Calculations on PdBr2 (space group C2/c) with r2SCAN+rVV10 yield a bulk modulus of 16 GPa.
With r2SCAN, we obtain for Y2ScMg (space group P4/mmm) a bulk modulus of 43 GPa.